Computed values

Within r²SCAN+rVV10, a single Zn atom adsorbed on Ta(110) is found to have a nearest-neighbor Ta distance at the lowest-energy site of 2.65 Å, a vertical adatom height in the most favourable adsorption site, referenced to the clean surface's outermost atom of 1.99 Å, a Bader partial charge at the energetically preferred site of -0.23 e and an unsigned Hirshfeld spin moment of the adatom in its ground-state adsorption site of 0.00 μ_B.